Calculated properties

ordered CdS0.4Se0.6 [R3m, #160] (+0.5% biaxial strain in the (0001) plane) was studied in Stillinger-Weber (force field), where its lowest ω_opt(Γ) (< 0 if imaginary) equals 44.46 cm-1.
Be2CdPbSe4 [I-4, #82] was studied in HISS, where its computed band-gap energy equals 1.48 eV.